Calculated properties

optB88-vdW//rev-vdW-DF2 gives bond scission in Si$_3$H$_8$* yielding SiH$_3$SiHSiH$_3$* + H* on Si-terminated HfSi(210) (axes chosen so that b < c < a) (remark: not checked against measurements; an adsorbate has partly split) a reaction energy E$_{rxn}$, non-interacting separate adsorbates of -0.10 eV. PBEsol ΔSCF on r²SCAN+rVV10 geometries gives a surface Al atom (bonded to 3 O and 2 Cl; 1.9 Å below the adsorbate-free surface's top heavy atom) beside the adsorbed product of the step O-H* + Zr(NMe2)4 → O-Zr(NMe2)3* + HNMe2 on chlorinated α-Al$_2$O$_3$(0001), with 5.1 terminal Cl and 5.1 bridging OH per nm² (coverage 0.73 per nm²) (remark: its lab check passed, but had no case like this; the product may have lower forms) an Al 2p3/2 core-level shift with respect to the substrate line of 0.10 eV. r²SCAN predicts that near-interface V_Ga, fully strained (pseudomorphic) In$_{0.5}$Ga$_{0.5}$As on InP(001) (8.1 Å into the In0.5Ga0.5As from interface 1, at a site bonded to 4 As) (remark: one site in one model; the defect moves or rebonds away from this site; a broken-symmetry spin state; the same calculation in HSE06 missed its lab check) has an effective correlation energy U (negative for negative-U behavior), charge state -1 of -0.14 eV. r²SCAN+rVV10 gives the etch step (*As)2(*AsF)InF → the surface without it + InF(g) (InF leaving; once the site has reacted with 1 F2) on clean InAs(110) surface (1.57 nm² cell) (remark: not checked against measurements; a higher saddle may lie on the way; a spin crossing wasn't calculated; it's only for a move to another site; its electronic state is in doubt; the saddle may be that of another motion) an activation energy of 1.43 eV and a barrier for the reverse step, starting from the adsorbed products of 0.64 eV. r²SCAN gives AlP (F-43m) at 6.25% Mg occupancy of the Al site (1.5×10²¹ Mg atoms per cm³) (periodic array of neutral dopants, at the undoped r2SCAN lattice, no spin-orbit coupling) (remark: the same calculation in HSE06 missed its lab check) a theoretical Δ(E$_C$ − E$_V$) on doping for the host-like band edges of -0.029 eV. DD-PBE0 on HSE06 geometries gives silver substituting for tin in rutile SnO$_2$ (space group P4$_2$/mnm, tetragonal) (charge 0, spin 1/2, about C2h symmetry, nucleus: Ag with 6 O at 2.02 to 2.17 Å, part of the defect and with the most spin) (remark: transition-metal guests' couplings missed their lab check; the orbital term is left out, and may be large) a (A$_∥$ − A$_{iso}$)/2 for ¹⁰⁷Ag of -24.3 MHz. rev-vdW-DF2//r²SCAN+rVV10 predicts that the etch step *OH + *OH → *O + H2O(g) (H2O forming from OH and a neighbouring OH; once the site has reacted with 2 HCl) on clean (110) face of GeO$_2$ in the tetragonal rutile structure (1.07 nm² cell) (remark: not checked against measurements; a better way to the gas may need less; sensitive to the slab's thickness; the initial surface may have a lower form) has an overall activation energy (maximum energy rise from any state to any later state, desorption included) of 2.95 eV. LDA gives tetragonal (P42/nmc) HfO$_2$ co-doped with 3.12 at.% Ca and 3.12 at.% Mo (cation basis) (stress-free, one quasi-random Hf30CaMoO64 cell) (remark: the same calculation in r2SCAN+rVV10 missed its lab check) a relative energy (polar Pca2_1 phase = 0) of 40.0 meV per formula unit. binary-encounter-Bethe (BEB) theory on G0W0 levels//ωB97X-D3(BJ) gives gaseous NbOCl2 (name: dichlorooxoniobium) (remark: not checked against measurements) a total electron-impact ionization cross section at 70 eV of 12.5 Å², a total electron-impact ionization cross section at 100 eV of 12.2 Å², a total electron-impact ionization cross section at 200 eV of 9.76 Å², a total electron-impact ionization cross section at 500 eV of 5.75 Å² and a total electron-impact ionization cross section at 1000 eV of 3.49 Å². HISS gives oxygen interstitial near the interface between monoclinic HfO$_2$(001) and amorphous SiO$_2$ (5.1 Å into the monoclinic HfO2 from interface 2, bonded to 3 Hf + 1 O at charge +2, bonded to 3 Hf at charge -2) (remark: one site in one model; a metastable level in HSE06; not converged with the cell's size; the same calculation in HSE06 missed its lab check) an ε(+2/+1) − E$_{VBM}$ (monoclinic HfO$_2$) of 1.87 eV. r²SCAN predicts that a Ga atom (bonded to 4 O; 3.41 Å from the defect) at an O vacancy holding two H (charge +2; as one H on metal and a hydroxyl; the missing O was bonded to 2 Ga and 1 Zn; nearest metals Zn at 1.7 Å, Ga at 1.8 Å, Ga at 3.1 Å, Ga at 3.3 Å and Ga at 3.3 Å) in gallium zinc oxide (amorphous, 2 Ga per 1 Zn) (remark: not checked against measurements; a learned potential made the glass; includes a lasting rearrangement of the glass; without the cell's charged background, about 0.2 eV higher per unit of positive charge; with the core hole its sign may differ) has a Ga 1s binding energy shift without final-state effects, relative to the Ga average in the defect-free film of 0.31 eV and an initial-state contribution to the Ga 1s binding energy shift, referenced to the same atom with no defect present of -0.09 eV. r²SCAN ΔSCF on HSE06 geometries predicts that an O atom (bonded to 1 Si at 1.70 Å, 1 Ga at 1.99 Å and 1 In at 2.14 Å; bonded to the added Si; 3.3 Å into the amorphous InGaZn4O7 from the interface) at Si on Zn's site with added H (charge +3; 3.7 Å into the amorphous InGaZn4O7 from the interface) in a stack of amorphous HfO$_2$ on an amorphous InGaZn$_4$O$_7$ substrate (remark: atoms' shifts narrowly missed their lab check; one small model of the interface; includes a wider rearrangement of the stack) has an O 1s CLS vs. the same atom with the defect absent of 2.08 eV.